Simulation summary

Task: estimate the r2SCAN meta-GGA result for Co2NiAl3 in P4/mmm.
Answer: theoretical density 6.238 g/cm³, ⟨d_NN⟩ 2.452 Å, cell length a 2.829 Å, unit-cell edge length c 8.565 Å and average of the 8 shortest interatomic distances from the Ni site 2.469 Å

Q: What does r2SCAN meta-GGA give for Mg6HgSe3Te4 in R3m?
A: The theoretical density is 4.218 g/cm³, the ⟨d_NN⟩ is 2.680 Å, the cell length a is 4.429 Å, the unit-cell edge length c is 76.03 Å and the average of the 4 shortest interatomic distances from the Mg site is 2.710 Å.

Q: What does r2SCAN meta-GGA give for V2WTa2 in R-3m?
A: The theoretical density is 13.74 g/cm³, the ⟨d_NN⟩ is 2.683 Å, the cell length a is 4.468 Å, the unit-cell edge length c is 13.58 Å and the average of the 8 shortest interatomic distances from the Ta site is 2.736 Å.

Q: What does r2SCAN meta-GGA give for HfVWSi6 in Fmm2?
A: The theoretical density is 7.663 g/cm³, the ⟨d_NN⟩ is 2.573 Å, the cell length a is 4.590 Å, the lattice parameter b is 8.034 Å, the unit-cell edge length c is 13.68 Å and the average of the 10 shortest interatomic distances from the Hf site is 2.680 Å.

Task: estimate the r2SCAN meta-GGA result for WNi2Au in P4/mmm.
Answer: theoretical density 15.29 g/cm³, ⟨d_NN⟩ 2.623 Å, cell length a 2.711 Å, unit-cell edge length c 7.360 Å and average of the 12 shortest interatomic distances from the Au site 2.718 Å

Q: What does r2SCAN meta-GGA give for Rb2KWS4 in I-42m?
A: The theoretical density is 3.508 g/cm³, the ⟨d_NN⟩ is 2.611 Å, the cell length a is 8.003 Å, the unit-cell edge length c is 7.716 Å, the mean nearest-neighbour (NN) distance of potassium for a coordination number of 4 is 3.136 Å and the mean nearest-neighbour (NN) distance of rubidium for a coordination number of 4 is 3.275 Å.

Task: estimate the r2SCAN meta-GGA result for CrAl4 in Im-3m.
Answer: theoretical density 2.925 g/cm³, ⟨d_NN⟩ 2.452 Å, cell length a 5.663 Å and mean nearest-neighbour (NN) distance of aluminum for a coordination number of 2 2.452 Å

Q: What does GGA-PBEsol give for MnCr2S4 in P-1?
A: The theoretical density is 4.345 g/cm³, the ⟨d_NN⟩ is 2.349 Å, the cell length a is 3.350 Å, the lattice parameter b is 5.870 Å, the unit-cell edge length c is 6.455 Å and the average distance from the S site to its first coordination shell is 2.393 Å.

Q: What does r2SCAN+D3(BJ) give for LuScCCl2 in P2/m?
A: The theoretical density is 5.294 g/cm³, the ⟨d_NN⟩ is 2.476 Å, the cell length a is 6.066 Å, the lattice parameter b is 3.505 Å, the unit-cell edge length c is 9.160 Å and the cell angle beta (conventional cell) is 102.7 degrees.

Task: estimate the r2SCAN+D3(BJ) result for magnesium bromide in P63mc.
Answer: theoretical density 3.864 g/cm³, ⟨d_NN⟩ 2.664 Å, cell length a 3.819 Å, unit-cell edge length c 12.53 Å and average of the 3 shortest interatomic distances from the Br site 2.664 Å
In experiments on MgBr2 (P-3m1), the density is 3720 kg/m³, or 3.72 g/cm³ (298 K).

Q: What does r2SCAN meta-GGA give for In5N2PSbAs in Cm?
A: The theoretical density is 6.026 g/cm³, the ⟨d_NN⟩ is 2.363 Å, the cell length a is 13.33 Å, the lattice parameter b is 4.012 Å, the unit-cell edge length c is 9.911 Å and the cell angle beta (conventional cell) is 120.4 degrees.

Q: What does r2SCAN meta-GGA give for PdAuO2 in R-3m?
A: The theoretical density is 9.700 g/cm³, the ⟨d_NN⟩ is 2.020 Å, the cell length a is 3.336 Å, the unit-cell edge length c is 17.88 Å and the average of the 6 shortest interatomic distances from the Au site is 2.175 Å.

Q: What does r2SCAN meta-GGA give for ordered Mg0.2Zn0.8Se in I-4m2?
A: The theoretical density is 4.827 g/cm³, the ⟨d_NN⟩ is 2.469 Å, the cell length a is 4.041 Å, the unit-cell edge length c is 28.68 Å and the average of the 4 shortest interatomic distances from the Se site is 2.478 Å.

Q: What does GGA-PBEsol give for LuAP in R-3c?
A: The theoretical density is 8.405 g/cm³, the ⟨d_NN⟩ is 1.944 Å, the cell length a is 5.231 Å, the unit-cell edge length c is 12.50 Å and the average of the 12 shortest interatomic distances from the Lu site is 2.613 Å.
Experiment gives LuAlO3 (perovskite, Pnma) a density of 8.34 g/cm³ (single crystal).

Task: estimate the r2SCAN+rVV10 result for SnW4S3Se7 in P3m1.
Answer: theoretical density 7.956 g/cm³, ⟨d_NN⟩ 2.520 Å, cell length a 3.431 Å, unit-cell edge length c 30.77 Å and average of the 6 shortest interatomic distances from the W site 2.514 Å

Task: estimate the r2SCAN meta-GGA result for Ti2CoIn in F-43m (remark: doubtful).
Answer: theoretical density 7.003 g/cm³, ⟨d_NN⟩ 2.748 Å, cell length a 6.346 Å and average of the 8 shortest interatomic distances from the In site 2.748 Å